Pd at the Σ5 (210)[001] symmetric tilt grain boundary in fcc Cu, most stable site, one solute atom per 0.86 nm² by DFT-r2SCAN => shortest Pd-Cu distance from the solute 2.65 Å, Bader charge of the Pd solute -0.35 e, Voronoi volume of the Pd solute 13.9 Å³